DFT results

activated complex of the gas-phase reaction in which Si₂Cl₆ silylates YCl₃ to yield Y(SiCl₃)Cl₂ and SiCl₄, on the singlet surface; ωB97X-D3(BJ); r_Si–Cl (forming bond) 2.07 Å; Mayer bond index for the forming Si-Cl bond 1.08
o-hafnium oxide in No. 29, Si–C complex (Si_Hf–C_O), charge +2, at a 4-fold site of O, C1 symmetry, local vibrational mode: the 2nd highest of 3; HSE06 at r²SCAN's lattice (remark: its lab check passed, but had no case like this; the structure may be metastable in r2SCAN); harmonic vibrational frequency (96-site supercell, single k-point) 909 cm^-1